Simulation summary

Ba2TiMnSe6, thin (10-10)-oriented layer, ca. 12 Å thick, outermost selenium exchanged for tellurium by PBEsol => density of states within about 0.2 eV of the Fermi level 0.355 states/eV per atom, spin polarisation near the Fermi level 10.25 %, largest spin moment on one atom 2.689 μB